the aqueous cleavage of the Si-N bond of Si(NH2)2(OH)-NHSiH3 (a cluster model of silicon nitride) by H3PO4, 6 further explicit waters, etchant at 1 mol/L, associative path | ωB97M-V/SMD//B3LYP-D4 (remark: this method missed its lab check; the change with temperature is unreliable; probably overstates the barrier, as another protonated group would leave first; another path, with a much lower barrier, may be taken instead; ωB97M-V's Si-N barriers are far below those from measured etch rates) | Gibbs free energy barrier at 80 °C (largest rise from the reactants or any preceding minimum) 39.9 kJ mol⁻¹ | log₁₀(k_TST/s⁻¹) per bond (80 °C, [etchant] = 1 M) 7.0 | Gibbs free energy barrier at 160 °C (largest rise from the reactants or any preceding minimum) 42.8 kJ mol⁻¹ | log₁₀(k_TST/s⁻¹) per bond (160 °C, [etchant] = 1 M) 7.8
splitting of the silicon model compound SiH(SiH3)2-SiH3 at the Si-Si bond by HF in water, 1 further explicit water, etchant at 1 mol/L, associative path | ωB97M-V/SMD//B3LYP-D4 (remark: this method missed its lab check; the change with temperature is unreliable) | Gibbs free energy barrier at 80 °C (largest rise from the reactants or any preceding minimum) 167.5 kJ mol⁻¹ | log₁₀(k_TST/s⁻¹) per bond (80 °C, [etchant] = 1 M) -11.9